Simulation summary

Task: estimate the DFT (r2SCAN) result for a Zn atom (bonded to 4 O; 2.75 Å from the defect) at interstitial H (charge -1; as H on metal; nearest metals In at 1.8 Å, Zn at 2.5 Å, Zn at 2.6 Å, Zn at 2.7 Å and Zn at 3.2 Å) in amorphous In-Zn oxide (In:Zn = 1:3) (remark: such values missed their lab check; a learned potential made the glass; usually not the lowest form at this charge).
Answer: QCC C_Q for Zn-67 -21.4 MHz and η_Q 0.74

Q: What does HSE06 on r2SCAN geometries give for a Zn atom (bonded to 4 O at 1.87 to 2.07 Å) in amorphous oxide with a metal composition of In:Ga:Zn = 1:1:2 (pristine, quenched model 8) (remark: such values missed their lab check; a learned potential made the glass)?
A: The QCC C_Q for Zn-67 is -26.0 MHz.

Task: estimate the DFT (r2SCAN) result for a Zn atom (bonded to 4 O at 1.91 to 2.08 Å) (the lower in coupling of 2 such) in amorphous GaZnO_x (Ga/Zn = 1/1) (pristine, quenched model 8) (remark: such values missed their lab check; a learned potential made the glass).
Answer: QCC C_Q for Zn-67 -21.0 MHz and η_Q 0.78

Q: What does HSE06 on r2SCAN geometries give for a Zn atom (bonded to 4 O; to 5 O without the defect; 3.73 Å from the defect) at an O vacancy with one H 2.5 Å away (charge -1; as H on metal; the missing O was bonded to 4 In; the metals nearest to the vacant site are In at 1.9 Å, In at 2.0 Å, In at 2.5 Å, In at 2.7 Å and Ga at 3.6 Å) in a-InGaZnO4 at a low density of 5.53 g/cm³ (remark: such values missed their lab check; a learned potential made the glass; metals trap two of the electrons, and in HSE06 such forms are almost never as stable as charge +1; includes a lasting rearrangement of the glass)?
A: The QCC C_Q for Zn-67 is 13.5 MHz.

Task: estimate the LAK on r2SCAN geometries result for a Zn atom (bonded to 4 O; 2.25 Å from the defect) at an O vacancy holding two H (charge 0; as two H on metals; the missing O was bonded to 1 In, 1 Ga and 1 Zn; nearest metals Zn at 2.1 Å, Ga at 2.2 Å, In at 2.6 Å, Ga at 2.8 Å and Zn at 3.1 Å) in amorphous oxide with a metal composition of In:Ga:Zn = 1:4:1 (remark: such values missed their lab check; a learned potential made the glass).
Answer: QCC C_Q for Zn-67 14.1 MHz

Task: estimate the HSE06 on r2SCAN geometries result for a Zn atom (bonded to 4 O; 3.72 Å from the defect) at interstitial H (charge +1; as a hydroxyl; nearest metals In at 2.6 Å, Zn at 2.7 Å, In at 2.8 Å, Zn at 2.9 Å and In at 3.0 Å) in amorphous oxide with a metal composition of In:Ga:Zn = 1:2:1 (remark: such values missed their lab check; a learned potential made the glass).
Answer: QCC C_Q for Zn-67 21.2 MHz

Task: estimate the HSE06 on r2SCAN geometries result for a Zn atom (bonded to 4 O at 1.89 to 2.09 Å) in amorphous oxide with a metal composition of In:Ga:Zn = 2:1:3 (pristine, quenched model 7) (remark: such values missed their lab check; a learned potential made the glass; the sign means little, as η is near 1).
Answer: QCC C_Q for Zn-67 22.4 MHz

Task: estimate the HSE06 on r2SCAN geometries result for a Zn atom (bonded to 4 O; 3.32 Å from the defect) at an O vacancy (charge 0; the missing O was bonded to 1 In and 3 Zn; nearest metals Zn at 1.6 Å, Zn at 2.1 Å, Zn at 2.3 Å, In at 2.6 Å and Zn at 3.3 Å) in amorphous In-Zn oxide (In:Zn = 1:5) (remark: such values missed their lab check; a learned potential made the glass).
Answer: QCC C_Q for Zn-67 20.9 MHz